When a free-standing (110) film of 6 cation layers cut from rutile (P42/mnm) TiO2 (2×1 cell, bare, doped with 1 N for O and 1 F for O per 38 Å² cell, dopants in the outermost cation layer) is calculated with one-shot HSE06 on r2SCAN+rVV10 orbitals and geometries (remark: the same calculation in r2SCAN+rVV10 missed its lab check), the segregation energy from the film's middle (negative if favorable) is -0.369 eV per N. When an M-phase (P21/c) HfO2 (-111) film with 6 layers of metal ions and vacuum on both sides (with 2 H2O taken up on each face, doped with 2 N for O and 1 O vacancy per 44 Å² cell, dopants in the outermost cation layer) is calculated with LDA on r2SCAN+rVV10 geometries (remark: the same calculation in r2SCAN+rVV10 missed its lab check), the segregation energy from the film's middle (negative if favorable) is -1.972 eV per N.